Computed values

DFT-r2SCAN predicts that tetragonal V-Mn-Ru compound V<sub>3</sub>MnRu<sub>2</sub> (space group P4/mmm, no. 123) has a distance between the nearest vanadium and manganese atoms of 2.56 Å and a distance between the nearest vanadium and ruthenium atoms of 2.59 Å.

r2SCAN+rVV10 predicts that monoclinic barium strontium neptunium sulfide Ba<sub>2</sub>SrNpS<sub>6</sub> (space group P2<sub>1</sub>/c, no. 14) has a distance between the nearest neptunium and sulfur atoms of 2.53 Å, a distance between the nearest strontium and sulfur atoms of 2.87 Å and a distance between the nearest barium and sulfur atoms of 3.13 Å.

r2SCAN+rVV10 predicts that orthorhombic rubidium iron sulfide Rb<sub>3</sub>Fe<sub>2</sub>S<sub>4</sub> (space group Pnma, no. 62) has a distance between the nearest iron and sulfur atoms of 2.27 Å and a distance between the nearest rubidium and sulfur atoms of 3.22 Å.

DFT-r2SCAN gives tetragonal barium platinum indium antimonide Ba<sub>2</sub>Pt<sub>4</sub>InSb<sub>3</sub> (space group P-4m2, no. 115) a distance between the nearest platinum and antimony atoms of 2.71 Å, a distance between the nearest platinum and indium atoms of 2.73 Å and a distance between the nearest barium and platinum atoms of 3.54 Å.